Computed values

Au3Sb2 (R-3m) by SevenNet-0 (machine-learned potential) (remark: doubtful: it relaxed to a cell whose proportions differ from the given one's by over 8%) → volume 23.0 Å³/atom
tetragonal Ta4Nb4Mo (I4/mmm) by DFT-HSE06 → calculated band gap 0.00 eV
CdSnO3 (R3c), neutral F interstitial, 40-atom cell by r2SCAN-L (remark: doubtful) → calculated widest gap near the Fermi level 0.627 eV; vs experimental value: undoped CdSnO3 (perovskite): band gap = 3.0 eV
CoRhAs2P2 (Pc) by AM05 (remark: doubtful: it includes the strain energy of another functional's geometry) → energy of formation -0.54 eV/atom
CuCdAlTe3 (Cm), Hg substituting for Cu, 1 in 6 by DFT-PBEsol (remark: doubtful) → substitution energy 0.74 eV
tetragonal Ti5GaSb2 (I4/mcm), neutral Ga-site vacancy, 32 atoms/cell by DFT-HSE06 → density of states within about 0.4 eV of the Fermi level 0.620 states/eV per atom
orthorhombic VMo2TaS8 (Pmm2) by PBEsol+DMFT → largest lasting moment of a d shell in the paramagnet 0.278 μB, largest instantaneous moment of a d shell 1.796 μB
monoclinic AuAlS2 (P2/c), (010) slab, slab thickness = 3.5 Å by DFT-r2SCAN → mean distance to the nearest neighbour 2.295 Å, distance between the film's outermost nuclei 2.083 Å, shortest distance between two atoms 2.267 Å
Pt14BiSi20 (P1), close pair by DFT-PBEsol → density of states within about 0.4 eV of the Fermi level 0.276 states/eV per atom
orthorhombic Ni2CuAl4 (Amm2), (010) slab, slab thickness = 4.1 Å by DFT-HSE06 → calculated band gap 0.00 eV
rhombohedral Sb4Te3 (R-3m), Cr substitutional on Sb (3-fold site), 1-in-16 replacement by DFT-r2SCAN → substitution energy 0.90 eV
orthorhombic InGa2Al5N8 (Pmm2), neutral N-site vacancy (site 3 of 6), 32-atom cell, chemical potentials of the pure elements by DFT-HSE06 (remark: doubtful: it includes the strain energy of another functional's geometry) → defect formation energy 4.49 eV
monoclinic Mg4RuRhIrAu (P2/m) by mBEEF → calculated band gap 0.00 eV
tetragonal Ru2PtCoAl4 (P4/mmm) by DFT-PBEsol → density of states within about 0.4 eV of the Fermi level 0.457 states/eV per atom
BaPd2Ga (Pmmn), (010) surface, 13.9 Å film by DFT-HSE06 → work function 3.33 eV
monoclinic Bi2Se3O10 (C2/c), As substitutional on Se (3-fold site), 1-in-6 replacement by SevenNet-0 (machine-learned potential) → substitution energy -0.39 eV